DFT results

Cu2TlInSe4 in I-4, -1.2% uniaxial strain along [001]; GGA-PBE; energy relative to the unstrained cell 0.413 meV/atom; uniaxial stress, positive in tension -0.378 GPa
In4Te2SeS in P3m1; r2SCAN+D3(BJ); volume 31.7 Å³/atom